Ba2CrS3 (Pnma) by r²SCAN+rVV10 -> rms vibrational amplitude of Ba in the a direction at 298 K 0.107 Å, root-mean-square displacement of barium atoms along b at 298 K 0.100 Å, root-mean-square displacement of barium along the c axis at 298 K 0.102 Å, rms vibrational amplitude of Cr in the a direction at 298 K 0.102 Å, root-mean-square displacement of chromium atoms along b at 298 K 0.096 Å, root-mean-square displacement of chromium along the c axis at 298 K 0.103 Å
Zn3InAlO6 (R3m) by r2SCAN -> root-mean-square displacement of zinc along the c axis at 298 K 0.077 Å, rms vibrational amplitude of zinc in a direction perpendicular to c at 298 K 0.081 Å, root-mean-square displacement of indium along the c axis at 298 K 0.080 Å, rms vibrational amplitude of indium in a direction perpendicular to c at 298 K 0.061 Å, root-mean-square displacement of aluminum along the c axis at 298 K 0.067 Å, rms vibrational amplitude of aluminum in a direction perpendicular to c at 298 K 0.064 Å
langasite-type CNGS by r2SCAN -> root-mean-square displacement of calcium along the c axis at 298 K 0.098 Å, rms vibrational amplitude of calcium in a direction perpendicular to c at 298 K 0.135 Å, root-mean-square displacement of gallium along the c axis at 298 K 0.077 Å, rms vibrational amplitude of gallium in a direction perpendicular to c at 298 K 0.082 Å, root-mean-square displacement of niobium along the c axis at 298 K 0.067 Å, rms vibrational amplitude of niobium in a direction perpendicular to c at 298 K 0.077 Å
YMg2Cr3S8 (R-3m) by r2SCAN -> root-mean-square displacement of yttrium along the c axis at 298 K 0.085 Å, rms vibrational amplitude of yttrium in a direction perpendicular to c at 298 K 0.105 Å, root-mean-square displacement of magnesium along the c axis at 298 K 0.100 Å, rms vibrational amplitude of magnesium in a direction perpendicular to c at 298 K 0.095 Å, root-mean-square displacement of chromium along the c axis at 298 K 0.083 Å, rms vibrational amplitude of chromium in a direction perpendicular to c at 298 K 0.079 Å
La3MnGaS7 (P63) by r2SCAN -> root-mean-square displacement of lanthanum along the c axis at 298 K 0.103 Å, rms vibrational amplitude of lanthanum in a direction perpendicular to c at 298 K 0.089 Å, root-mean-square displacement of manganese along the c axis at 298 K 0.098 Å, rms vibrational amplitude of manganese in a direction perpendicular to c at 298 K 0.104 Å, root-mean-square displacement of gallium along the c axis at 298 K 0.082 Å, rms vibrational amplitude of gallium in a direction perpendicular to c at 298 K 0.098 Å
Ta3Co5B2 (P4/mbm) by r2SCAN -> root-mean-square displacement of tantalum along the c axis at 298 K 0.051 Å, rms vibrational amplitude of tantalum in a direction perpendicular to c at 298 K 0.054 Å, root-mean-square displacement of cobalt along the c axis at 298 K 0.074 Å, rms vibrational amplitude of cobalt in a direction perpendicular to c at 298 K 0.057 Å, root-mean-square displacement of boron along the c axis at 298 K 0.064 Å, rms vibrational amplitude of boron in a direction perpendicular to c at 298 K 0.078 Å
CdP2 (cadmium diphosphide) (I4122) by r2SCAN -> root-mean-square displacement of cadmium along the c axis at 298 K 0.097 Å, rms vibrational amplitude of cadmium in a direction perpendicular to c at 298 K 0.129 Å, root-mean-square displacement of phosphorus along the c axis at 298 K 0.087 Å, rms vibrational amplitude of phosphorus in a direction perpendicular to c at 298 K 0.093 Å
Ca3Cu2Zn2As4 (P-3m1) by r2SCAN -> root-mean-square displacement of arsenic along the c axis at 298 K 0.097 Å, rms vibrational amplitude of arsenic in a direction perpendicular to c at 298 K 0.082 Å
YAuAl (Pnma) by r2SCAN -> rms vibrational amplitude of Y in the a direction at 298 K 0.079 Å, root-mean-square displacement of yttrium atoms along b at 298 K 0.087 Å, root-mean-square displacement of yttrium along the c axis at 298 K 0.085 Å, rms vibrational amplitude of Au in the a direction at 298 K 0.089 Å, root-mean-square displacement of gold atoms along b at 298 K 0.076 Å, root-mean-square displacement of gold along the c axis at 298 K 0.082 Å
Ba5Zn2(BO3)4F2 (C2/c) by r2SCAN -> rms vibrational amplitude of F in the a direction at 298 K 0.136 Å, root-mean-square displacement of fluorine atoms along b at 298 K 0.111 Å, root-mean-square displacement of fluorine along the c axis at 298 K 0.103 Å
YbNiSi2 (Cmcm) by r2SCAN -> rms vibrational amplitude of Yb in the a direction at 298 K 0.071 Å, root-mean-square displacement of ytterbium atoms along b at 298 K 0.078 Å, root-mean-square displacement of ytterbium along the c axis at 298 K 0.072 Å, rms vibrational amplitude of Ni in the a direction at 298 K 0.076 Å, root-mean-square displacement of nickel atoms along b at 298 K 0.073 Å, root-mean-square displacement of nickel along the c axis at 298 K 0.073 Å
MnGeN2 (Pna21) by r2SCAN -> rms vibrational amplitude of N in the a direction at 298 K 0.071 Å, root-mean-square displacement of nitrogen atoms along b at 298 K 0.069 Å, root-mean-square displacement of nitrogen along the c axis at 298 K 0.070 Å
EuSnF7 (P21) by r2SCAN -> rms vibrational amplitude of Eu in the a direction at 298 K 0.079 Å, root-mean-square displacement of europium atoms along b at 298 K 0.078 Å, root-mean-square displacement of europium along the c axis at 298 K 0.076 Å, rms vibrational amplitude of Sn in the a direction at 298 K 0.077 Å, root-mean-square displacement of tin atoms along b at 298 K 0.080 Å, root-mean-square displacement of tin along the c axis at 298 K 0.073 Å
MnGaAlSe4 (I-4) by r²SCAN+rVV10 -> root-mean-square displacement of selenium along the c axis at 298 K 0.107 Å, rms vibrational amplitude of selenium in a direction perpendicular to c at 298 K 0.106 Å
CsFe2F6 (Pnma) by r²SCAN+U -> rms vibrational amplitude of F in the a direction at 298 K 0.134 Å, root-mean-square displacement of fluorine atoms along b at 298 K 0.130 Å, root-mean-square displacement of fluorine along the c axis at 298 K 0.131 Å
epsilon-indium monoselenide by r²SCAN+rVV10 -> root-mean-square displacement of indium along the c axis at 298 K 0.141 Å, rms vibrational amplitude of indium in a direction perpendicular to c at 298 K 0.116 Å, root-mean-square displacement of selenium along the c axis at 298 K 0.136 Å, rms vibrational amplitude of selenium in a direction perpendicular to c at 298 K 0.110 Å
MgInAlTe4 (I-4) by r²SCAN+rVV10 -> root-mean-square displacement of tellurium along the c axis at 298 K 0.123 Å, rms vibrational amplitude of tellurium in a direction perpendicular to c at 298 K 0.121 Å
BiAlSe (P21/m) by r²SCAN+rVV10 -> rms vibrational amplitude of Bi in the a direction at 298 K 0.216 Å, root-mean-square displacement of bismuth atoms along b at 298 K 0.154 Å, root-mean-square displacement of bismuth along the c axis at 298 K 0.137 Å, rms vibrational amplitude of Al in the a direction at 298 K 0.155 Å, root-mean-square displacement of aluminum atoms along b at 298 K 0.117 Å, root-mean-square displacement of aluminum along the c axis at 298 K 0.135 Å
RbFeSe2 (C2/c) by r²SCAN+rVV10 -> rms vibrational amplitude of Se in the a direction at 298 K 0.142 Å, root-mean-square displacement of selenium atoms along b at 298 K 0.144 Å, root-mean-square displacement of selenium along the c axis at 298 K 0.122 Å
MnAu4 (I4/m) by r2SCAN -> root-mean-square displacement of manganese along the c axis at 298 K 0.095 Å, rms vibrational amplitude of manganese in a direction perpendicular to c at 298 K 0.096 Å, root-mean-square displacement of gold along the c axis at 298 K 0.095 Å, rms vibrational amplitude of gold in a direction perpendicular to c at 298 K 0.094 Å
CuAu-type MgIn by r2SCAN -> root-mean-square displacement of magnesium along the c axis at 298 K 0.138 Å, rms vibrational amplitude of magnesium in a direction perpendicular to c at 298 K 0.130 Å, root-mean-square displacement of indium along the c axis at 298 K 0.126 Å, rms vibrational amplitude of indium in a direction perpendicular to c at 298 K 0.120 Å
Sc3RhO6 (R-3) by r2SCAN -> root-mean-square displacement of scandium along the c axis at 298 K 0.065 Å, rms vibrational amplitude of scandium in a direction perpendicular to c at 298 K 0.063 Å, root-mean-square displacement of rhodium along the c axis at 298 K 0.055 Å, rms vibrational amplitude of rhodium in a direction perpendicular to c at 298 K 0.053 Å, root-mean-square displacement of oxygen along the c axis at 298 K 0.075 Å, rms vibrational amplitude of oxygen in a direction perpendicular to c at 298 K 0.071 Å
C6H12N6O10Zn (P-1) by r²SCAN+rVV10 -> rms vibrational amplitude of H in the a direction at 298 K 0.209 Å, root-mean-square displacement of hydrogen atoms along b at 298 K 0.179 Å, root-mean-square displacement of hydrogen along the c axis at 298 K 0.199 Å
LaSbO4 (lanthanum orthoantimonate) (P21/c) by r2SCAN -> rms vibrational amplitude of O in the a direction at 298 K 0.099 Å, root-mean-square displacement of oxygen atoms along b at 298 K 0.099 Å, root-mean-square displacement of oxygen along the c axis at 298 K 0.091 Å
GdCuOSe (P4/nmm) by r2SCAN -> root-mean-square displacement of gadolinium along the c axis at 298 K 0.090 Å, rms vibrational amplitude of gadolinium in a direction perpendicular to c at 298 K 0.073 Å, root-mean-square displacement of copper along the c axis at 298 K 0.145 Å, rms vibrational amplitude of copper in a direction perpendicular to c at 298 K 0.147 Å, root-mean-square displacement of oxygen along the c axis at 298 K 0.099 Å, rms vibrational amplitude of oxygen in a direction perpendicular to c at 298 K 0.073 Å
Ti2O(PO4)2 (C2/m) by r2SCAN -> rms vibrational amplitude of O in the a direction at 298 K 0.086 Å, root-mean-square displacement of oxygen atoms along b at 298 K 0.090 Å, root-mean-square displacement of oxygen along the c axis at 298 K 0.084 Å
BaMn2O4(O2)2 (Fddd) by r2SCAN -> rms vibrational amplitude of Ba in the a direction at 298 K 0.093 Å, root-mean-square displacement of barium atoms along b at 298 K 0.102 Å, root-mean-square displacement of barium along the c axis at 298 K 0.140 Å, rms vibrational amplitude of Mn in the a direction at 298 K 0.064 Å, root-mean-square displacement of manganese atoms along b at 298 K 0.098 Å, root-mean-square displacement of manganese along the c axis at 298 K 0.110 Å
kanonaite (MnAlSiO5) by r²SCAN+U -> rms vibrational amplitude of Si in the a direction at 298 K 0.060 Å, root-mean-square displacement of silicon atoms along b at 298 K 0.056 Å, root-mean-square displacement of silicon along the c axis at 298 K 0.058 Å, rms vibrational amplitude of O in the a direction at 298 K 0.078 Å, root-mean-square displacement of oxygen atoms along b at 298 K 0.072 Å, root-mean-square displacement of oxygen along the c axis at 298 K 0.073 Å
lacroixite (NaAl(PO4)F) by r2SCAN -> rms vibrational amplitude of F in the a direction at 298 K 0.091 Å, root-mean-square displacement of fluorine atoms along b at 298 K 0.071 Å, root-mean-square displacement of fluorine along the c axis at 298 K 0.062 Å
L10 CoNi by r2SCAN -> root-mean-square displacement of cobalt along the c axis at 298 K 0.059 Å, rms vibrational amplitude of cobalt in a direction perpendicular to c at 298 K 0.068 Å, root-mean-square displacement of nickel along the c axis at 298 K 0.067 Å, rms vibrational amplitude of nickel in a direction perpendicular to c at 298 K 0.066 Å
Mn2VSbO6 (P21/c) by r²SCAN+U -> rms vibrational amplitude of Mn in the a direction at 298 K 0.081 Å, root-mean-square displacement of manganese atoms along b at 298 K 0.078 Å, root-mean-square displacement of manganese along the c axis at 298 K 0.086 Å, rms vibrational amplitude of V in the a direction at 298 K 0.059 Å, root-mean-square displacement of vanadium atoms along b at 298 K 0.057 Å, root-mean-square displacement of vanadium along the c axis at 298 K 0.060 Å
ScInF6 (R-3) by r2SCAN -> root-mean-square displacement of scandium along the c axis at 298 K 0.085 Å, rms vibrational amplitude of scandium in a direction perpendicular to c at 298 K 0.089 Å, root-mean-square displacement of indium along the c axis at 298 K 0.084 Å, rms vibrational amplitude of indium in a direction perpendicular to c at 298 K 0.088 Å, root-mean-square displacement of fluorine along the c axis at 298 K 0.136 Å, rms vibrational amplitude of fluorine in a direction perpendicular to c at 298 K 0.130 Å